Computed values

Task: estimate the DFT-PBEsol result for the band of the Si-O stretch of OH bonded to Si (mixed with the motion of the slab's own bonds; the higher in wavenumber of 2 such; 2 modes per cell) at the reacting site after the step O-SiMe3* + HfCl4 → O-HfCl3* + SiMe3Cl (earlier: SiMe3(NMe2) binds at O-H and loses NMe2 as HNMe2) on SiO2(101) (α-cristobalite, 4.9 single silanols/nm²) (1.6 nm² supercell) (remark: such values missed their lab check in r2SCAN+rVV10; the product may have lower forms).
Answer: harmonic wavenumber (intensity-weighted mean) 969 cm-1